Simulation summary

Task: estimate the r2SCAN-D4//ωB97X-D3(BJ) result for the gas-phase ion-pair formation e⁻ + BCl3(PMe3) → BCl2(PMe3)⁺ + Cl⁻ + e⁻ (remark: not checked against measurements).
Answer: thermodynamic threshold (T = 0 K) 6.40 eV

Q: What does B2GP-PLYP-D3(BJ)//ωB97X-D3(BJ) give for the gas-phase ion-pair formation e⁻ + NHEt → C2H5⁺ + NH⁻ + e⁻ (parent molecule: ethylaminyl radical) (remark: not checked against measurements)?
A: The thermodynamic threshold (T = 0 K) is 11.10 eV.